compound; case; functional; remark; core-level O 1s binding energy (from the vacuum level of the adsorbate-free surface, calibrated to one measured line) [eV]; core-level O 1s binding-energy shift (relative to the substrate's own line) [eV]
hydroxylated (-111) face of monoclinic-phase HfO2 bearing 2.3 terminal and 2.3 bridging OH groups per square nanometer; "surface O atom (bonded to 2 Hf, and to In of the adsorbate; 0.7 Å below the adsorbate-free surface's top heavy atom) beside the adsorbed product of the step O-H* + InMe3 → O-InMe2* + CH4, coverage 0.76 per nm²"; HSE06 ΔSCF on r2SCAN+rVV10 geometries; "its lab check passed, but had no case like this; the product may have lower forms"; 534.84; -0.36